formula	case	functional	remark	effective polar vibrational mode frequency [1/cm]
tetragonal ZrO2 (P42/nmc) in which aluminum takes 12.5% of the metal sites by successively filling neighboring metal planes normal to the polar phase's c axis and is compensated by vacancies at 3.12% of the oxygen positions	no external stress, supercell composition Zr28Al4O62	r2SCAN+rVV10	the cell is held, and may deform if free	184